{"compound": "LiPbH3", "space_group": "Pm-3m", "system": "on the lattice of LiBaH3", "method": "DFT-PBEsol", "modulus of rigidity (Hill average) [GPa]": 23.67, "Hill-averaged Young's modulus [GPa]": 54.33, "elastic constant C11 [GPa]": 55.28, "elastic constant C12 [GPa]": 10.92, "elastic constant C44 [GPa]": 24.71, "Poisson's ratio (Hill)": 0.148}
{"compound": "GaAlN₂O₈", "space_group": "C2", "method": "DFT-PBE", "modulus of rigidity (Hill average) [GPa]": 31.83, "Hill-averaged Young's modulus [GPa]": 77.33}